DFT (r2SCAN) run on Bi₃Sb₂Te₂(110) surface [C2/m], 8.5 Å thick layer finished: E_vac − EF = 4.68 eV
DFT (r2SCAN) run on Ti3C2N [Immm], (010) surface, 10.6 Å film finished: E_vac − EF = 3.68 eV
r2SCAN+D3(BJ)-ATM run on CrB-type yttrium monosilicide(001) surface, 11.4 Å thick layer finished: E_vac − EF = 3.13 eV
hybrid DFT (HSE06) run on Cu₂LaZn₄(101) surface [I4/mmm], 4.0 Å thick layer finished: E_vac − EF = 4.20 eV
DFT (PBEsol) run on BaIr(11-20) surface [P6₃/mmc], 10.5 Å thick layer finished: E_vac − EF = 2.46 eV
DFT (r2SCAN) run on Ca2RhAl [R3m], (11-20) surface, 8.4 Å film finished: E_vac − EF = 3.19 eV
DFT (PBEsol) run on MnPt₂Zn₈(001) surface [Immm], 10.5 Å thick layer (remark: not the ground state) finished: E_vac − EF = 4.47 eV
hybrid DFT (HSE06) run on AgO₆Sr₅(010) surface [C2/m], 15.8 Å thick layer finished: E_vac − EF = 1.81 eV
DFT (PBEsol) run on BaGePt(001) surface [P2₁3], 6.7 Å thick layer finished: E_vac − EF = 2.54 eV
DFT (r2SCAN) run on Hf5VRu4 [P4/mmm], (101) surface, 12.6 Å film (remark: not the ground state; doubtful) finished: E_vac − EF = 3.76 eV
DFT (PBEsol) run on NiRu₄Zr₅(101) surface [P4/mmm], 9.5 Å thick layer finished: E_vac − EF = 3.76 eV
PBEsol+SOC run on AsNpS(100) surface [P4/nmm], 5.7 Å thick layer finished: E_vac − EF = 3.95 eV